PdSe$_2$ (palladium diselenide) (Pnnm) by DFT-r2SCAN -> density 7.04 g/cm³, energy above competing phases 52 meV/atom, cohesive energy 3.33 eV/atom, states at Fermi level 0.57 per eV per atom [measured: PdSe2 (distorted pyrite-type orthorhombic, Pbca): density = 6.77 g/cm³]
SnTaS2 (R-3m) by vdW-DF-cx -> density 7.38 g/cm³, states at Fermi level 0.488 per eV per atom [measured: SnTaS2 (P63/mmc): density = 7.31 g/cm³ (density from cell, neutron powder diffraction)]